Simulation summary

We ran DFT (LDA) on Al6PAs5 (Pm) (under biaxial strain of -3% in the (001) plane) and found that its harmonic average of the effective mass of holes over crystal directions is 0.259 m_0.